Q: What does DFT-r2SCAN give for Cl substituting for Si at the coincidence interface of Si-terminated NiSi2(111) with N-terminated TiN(111) (one solute atom per 0.88 nm², matched at 7:12 surface cells, rotated by 10.9°, TiN strained by -2.8% and -2.8%) (remark: not checked against measurements; an idealized interface, with no sites tried inside the TiN; the fracture surfaces are metastable; a lower, rearranged form isn't counted; the conductor would break within itself first)?
A: The bulk-to-free-surface segregation energy of a substitutional solute, bulk NiSi₂ to NiSi₂ fracture surface (negative ⇒ segregation favoured) is -5.07 eV.